Simulation summary

crystal; symmetry; method; result
Cs₂CoRhS₄; Fddd, orthorhombic; r2SCAN+rVV10; "hole effective mass along [100] 0.40 m0; hole mass parallel to the c-axis 16 m0; b-axis hole effective mass 41 m0"
Rb₂ScSi₄O₁₀F; I4/m, tetragonal; r2SCAN; "effective hole mass parallel to the ab plane 3.0 m0; hole mass parallel to the c-axis 22 m0"
Cs₃LaSb₂O₆; P-3m1, trigonal; r2SCAN; "effective hole mass parallel to the ab plane 2.0 m0; hole mass parallel to the c-axis 1.5 m0"
Cs₅Au₄I; P4/mmm, tetragonal; r2SCAN; "effective hole mass parallel to the ab plane 0.35 m0; hole mass parallel to the c-axis 0.55 m0"
BaLaAgS₃; Pnma, orthorhombic; r2SCAN+rVV10; "hole mass parallel to the c-axis 0.76 m0; b-axis hole effective mass 1.4 m0; hole effective mass along [100] 2.0 m0"
CeNpS₄; P4/mmm, tetragonal; r2SCAN; "effective hole mass parallel to the ab plane 2.4 m0; hole mass parallel to the c-axis 3.1 m0"
LiPdH₂F₈; P-1, triclinic; r2SCAN+rVV10; "hole effective mass at 6° from the b axis 4.0 m0; hole eff. mass (12° from [101]) 16 m0; hole eff. mass (16° from [10−1]) 19 m0"
Gd₄Zr₃O₁₂; P-1, triclinic; r2SCAN; "hole effective mass at 38° from the b axis 4.0 m0; hole effective mass m_h* at 27° from the (001) normal 8.3 m0; m_h* (17° from a) 16 m0"